Computed values

Calculations on a Ga atom (bonded to 5 O; 3.79 Å from the defect) at an O vacancy (charge +2; the missing O was bonded to 2 In and 1 Ga; nearest metals Ga at 2.1 Å, In at 2.4 Å, In at 2.4 Å, In at 3.5 Å and Ga at 3.7 Å) in amorphous In-Ga-Zn-O (In:Ga:Zn = 3:2:1) with HSE06 on r²SCAN geometries (remark: such values missed their lab check; a learned potential made the glass) yield a ⁷¹Ga quadrupole coupling C_Q (eQV_zz/h) of 25.2 MHz.
Calculations on a Zn atom (bonded to 5 O; 3.23 Å from the defect) at interstitial H (charge -1; as H on metal; nearest metals Ga at 1.6 Å, Zn at 2.5 Å, Zn at 3.0 Å, Zn at 3.1 Å and Zn at 3.2 Å) in amorphous GaZnO_x (Ga/Zn = 2/1) with LAK on r²SCAN geometries (remark: such values missed their lab check; a learned potential made the glass; usually not the lowest form at this charge) yield a ⁶⁷Zn C_Q of 17.3 MHz.
With r²SCAN ΔSCF on r²SCAN+rVV10 geometries, we obtain for a C atom (in C12H13Ru; bonded to H, 2 C and Ru; one of 5 alike) of reacted (benzene)(1,3-cyclohexadiene)ruthenium (split into C12H13Ru (on Al and Ru) and H (on Ru)) on clean RuAl(110) (adsorbate coverage of 1.00 per nm²) (remark: not checked against measurements; other products may be lower) a core-level C 1s binding-energy shift (relative to C bonded to H, 2 C and Ru in gaseous Ru(C6H6)(chd), a weighted mean over 8 such atoms, after adding the adsorbate-free surface's work function) of -0.92 eV, an initial-state part of the C 1s shift (relative to C bonded to H, 2 C and Ru in gaseous Ru(C6H6)(chd), a weighted mean over 8 such atoms, after adding the adsorbate-free surface's work function) of 1.33 eV and a final-state (screening) part of the C 1s shift (relative to C bonded to H, 2 C and Ru in gaseous Ru(C6H6)(chd), a weighted mean over 8 such atoms, after adding the adsorbate-free surface's work function) of -2.25 eV.
Calculations on N_O in amorphous In-Ga-Zn-O (In:Ga:Zn = 2:3:1) (avg. over sites) with r2SCAN (remark: a learned potential made the glass; not checked against measurements, and a related check on crystals missed; a single hole may be bound too weakly) yield a U_eff of -0.08 eV.
Calculations on a nearest-neighbor V_N–Y_Al pair in aluminum nitride (charge 0, spin 1/2, about Cs symmetry, nucleus: Al with 3 N at 1.86 to 1.93 Å, 2.98 Å from the atom with the most spin, mean of 2 alike) with PBEsol on HSE06 geometries yield an integrated spin magnetization in the atom's Voronoi volume of 0.085 electrons.
With r2SCAN, we obtain for Pd diffusing along the Σ11 (113)[1-10] STGB of fcc Ir (remark: this method missed its lab check) a segregation energy from the Ir lattice interior, most stable bulk site as reference (negative = stable segregation) of -0.23 eV.
With r²SCAN+rVV10, we obtain for rock salt AlN with B on 4.17% of the cation sites and La on 4.17% of the cation sites (stress-free, one quasi-random Al44B2La2N48 cell) an effective coordination number (ECN) of N of 4.8 and a d_mean(N), bond length of 1.958 Å.
Calculations on the recoil ejection of F from the surface of hydroxylated α-Al2O3(0001), with 15.3 bridging OH per nm², then modified (added HF: 0.7 per nm²) (F atom 3.22 Å below the topmost atom, with 2 F-Al bonds to the surface, 9.583 eV recoil along the outward surface normal, 1.37 nm² cell, 0 K, single trajectory) with r²SCAN molecular dynamics yield a F restoring force (t = 5.55 fs) of 2.67 eV/Å, a F restoring force (t = 11.52 fs) of 2.40 eV/Å, a F restoring force (t = 16.9 fs) of 1.89 eV/Å, a F restoring force (t = 23.86 fs) of 1.49 eV/Å, a F restoring force (t = 30.07 fs) of 1.21 eV/Å and a F restoring force (t = 37.98 fs) of 0.82 eV/Å.
Calculations on the aqueous cleavage of the Si-N bond of SiF3-NHSi(CH3)3 (a cluster model of SiCN) by HF with H3O⁺ (3 further explicit waters, etchant at 1 mol/L, its parts already together, an alternative to the lowest path found, associative path) with LC-ωPBE-D3(BJ)/SMD//B3LYP-D4 (remark: this method missed its lab check; rough, as a constrained structure stands in for a saddle; ωB97M-V's Si-N barriers are far below those from measured etch rates) yield a Gibbs free energy of activation ΔG‡ at 25 °C for the greatest climb from the reactants or any previously reached minimum of 86.7 kJ mol⁻¹.
With r²SCAN with semicore states, we obtain for an O atom (bonded to 2 Ga and 2 Zn at 1.90 to 2.26 Å) in amorphous In-Ga-Zn-O (In:Ga:Zn = 1:3:6) (pristine structure from quench run 5) (remark: such values missed their lab check; a learned potential made the glass) a ¹⁷O quadrupole coupling constant (C_Q) of 2.59 MHz.
With ωB97M-V/SMD//B3LYP-D4, we obtain for the aqueous cleavage of the Zr-O bond of Zr(OH)3-OZr(OH)3 (a cluster model of ZrO2) by F⁻ (3 further explicit waters, etchant at 1 mol/L, a path on which the metal first binds the new group) (remark: this method missed its lab check; includes the metal's uptake of water; the metal may hold too few waters; forms with a further bridge, which can be much lower, were left out) an electronic energy ΔE of the prereaction complex referenced to the free reactants of -140.2 kJ mol⁻¹, an electronic energy of the first transition state (Zr-F bond formation) relative to the separated reactants of -125.1 kJ mol⁻¹ and a ΔE(TS2, Zr–O cleavage) relative to separated reactants of -137.8 kJ mol⁻¹.
With HSE06, we obtain for Fe on La's site in hexagonal La2O3 in P-3m1 (charge +3, spin 2, about C1 symmetry, nucleus: La with 7 O at 2.31 to 2.71 Å, 6.01 Å from the atom with the most spin) (remark: this charge is never the stable one; a lower, rearranged state exists) an integrated spin magnetization in the atom's Voronoi volume of 0.016 electrons, a spin-up minus spin-down s occupation in the atom's PAW sphere of 0.001 electrons, a net p-electron spin within the atom's projector augmented-wave sphere of 0.013 electrons, a d-orbital spin population in the atom's PAW sphere of -0.002 electrons and a N_f↑ − N_f↓ in the atom's PAW sphere of 0.003 electrons.